When the Ba₂Rh₉B₆(20-21) surface (P6/mmm, no. 191) is calculated with r²SCAN, the surface energy per unit area is 1.68 J/m^2. We ran r²SCAN on Rb₃NaMg₄H₁₂ (Im-3m, no. 229) and found that its average volume per atom is 13.1 Å3/atom.